Calculated properties

At the HSE06 level, CaZnP2 (space group P21/m) (wavelength: 248) shows a real part of the complex refractive index at 248 nm from HSE06 bands of 3.13 and a birefringence at 248 nm from the HSE06 band structure of 0.301.

At the HSE06 level, Al3MnSb3Se (space group R3m, rhombohedral) (wavelength: 248) shows a real part of the complex refractive index at 248 nm from HSE06 bands of 2.60 and a birefringence at 248 nm from the HSE06 band structure of 0.320.

According to HSE06, Al3MnSi2As3Se (space group R3m, rhombohedral) (wavelength: 248) has a real part of the complex refractive index at 248 nm from HSE06 bands of 3.30 and a birefringence at 248 nm from the HSE06 band structure of 0.140.

According to HSE06, ZnAlSbTe (space group R3m) (wavelength: 248) has a real part of the complex refractive index at 248 nm from HSE06 bands of 2.85 and a birefringence at 248 nm from the HSE06 band structure of 0.104.

According to HSE06, Al4SnGeTe2 (space group I-42m) (wavelength: 248) has a real part of the complex refractive index at 248 nm from HSE06 bands of 2.58 and a birefringence at 248 nm from the HSE06 band structure of 0.130.

According to HSE06, SnPbS2 (space group R3m, rhombohedral) (wavelength: 248) has a real part of the complex refractive index at 248 nm from HSE06 bands of 1.93 and a birefringence at 248 nm from the HSE06 band structure of 0.105.